We ran hybrid DFT (HSE06) on the (V_Ga–Fe_Ga) defect complex in wurtzite GaN (P63mc) (charge -2, spin 3, about C1 symmetry, nucleus: Ga with 4 N at 1.92 to 1.96 Å, 4.5 Å from the atom with the most spin) (remark: the isotropic part lacks core polarization) and found that its principal value of A(⁶⁹Ga) closest to zero is -16.8 MHz, its ⁶⁹Ga A-tensor eigenvalue of intermediate magnitude is -17.1 MHz and its principal value of A(⁶⁹Ga) with the greatest magnitude is -17.4 MHz.